{"compound": "ordered Hf0.5Zr0.5C", "space_group": "R-3m", "system": "-3.6% (0001) biaxial strain, out-of-plane dimension fixed", "method": "SevenNet-0 (machine-learned potential)", "elastic strain energy [meV atom⁻¹]": 65.26, "⟨σ∥⟩ (tension positive) [GPa]": -24.29}
{"compound": "GaAlSb2", "space_group": "R3m", "system": "-4.5% uniaxial strain along [11-20]", "method": "PET-OMat-S (machine-learned potential)", "elastic strain energy [meV atom⁻¹]": 15.94, "tension-positive uniaxial stress [GPa]": -3.759}
{"compound": "HfSnO4", "space_group": "Cmmm", "system": "uniaxial [010] strain of -1.5%, laterally clamped", "method": "PET-MAD-S 1.6 (machine-learned potential)", "elastic strain energy [meV atom⁻¹]": 4.059, "tension-positive uniaxial stress [GPa]": -7.176}
{"compound": "Y2O3", "space_group": "R-3c", "system": "under biaxial strain of +1.5% in the (0001) plane", "method": "RPBE", "elastic strain energy [meV atom⁻¹]": 5.855, "⟨σ∥⟩ (tension positive) [GPa]": 4.132}
{"compound": "LaAlTa2S8", "space_group": "Cm", "system": "under biaxial strain of -1% in the (001) plane", "method": "DFT (r2SCAN)", "remark": "doubtful: it includes the strain energy of another functional's geometry", "elastic strain energy [meV atom⁻¹]": 0.056}
{"compound": "Al4P2BiSb", "space_group": "Pmm2", "system": "-1.2% uniaxial deformation along [010]", "method": "MACE-MPA-0 (machine-learned potential)", "elastic strain energy [meV atom⁻¹]": 0.771, "tension-positive uniaxial stress [GPa]": -0.806}
{"compound": "alpha-GaPO4", "space_group": "P3121", "system": "under biaxial strain of -0.75% in the (0001) plane", "method": "DFT (PBE)", "elastic strain energy [meV atom⁻¹]": 0.564, "⟨σ∥⟩ (tension positive) [GPa]": -0.538}
{"compound": "Fe2Pt3", "space_group": "R-3m", "system": "under biaxial strain of -1.5% in the (0001) plane", "method": "SevenNet-0 (machine-learned potential)", "elastic strain energy [meV atom⁻¹]": 14.91, "⟨σ∥⟩ (tension positive) [GPa]": -12.10}
{"compound": "FeCuIr4Se8", "space_group": "F-43m", "system": "-0.5% uniaxial deformation along [001]", "method": "PET-OMat-S (machine-learned potential)", "remark": "not the ground state", "elastic strain energy [meV atom⁻¹]": 0.127, "tension-positive uniaxial stress [GPa]": -0.380}
{"compound": "TiNi4Al", "space_group": "F-43m", "system": "under biaxial strain of -2.4% in the (001) plane", "method": "MEAM (force field)", "elastic strain energy [meV atom⁻¹]": 10.59, "⟨σ∥⟩ (tension positive) [GPa]": -5.987}
{"compound": "CaMgAsI", "space_group": "Pmm2", "system": "+3% (001) biaxial strain, out-of-plane dimension fixed", "method": "PET-OMat-S+D3(BJ) (machine-learned potential)", "elastic strain energy [meV atom⁻¹]": 11.24, "⟨σ∥⟩ (tension positive) [GPa]": 1.599}
{"compound": "Sn3Ge4Si5", "space_group": "P3m1", "system": "-1% biaxial strain in the (0001) plane", "method": "GFN1-xTB (tight binding)", "elastic strain energy [meV atom⁻¹]": 1.894, "⟨σ∥⟩ (tension positive) [GPa]": -1.169}